DFT results

compound, symmetry, method, density [g/cm³], energy above competing phases [meV/atom], cohesive energy [eV/atom]
ClF₅ (chlorine pentafluoride), Cmc2₁, r2SCAN+rVV10, 2.70, -203, 1.68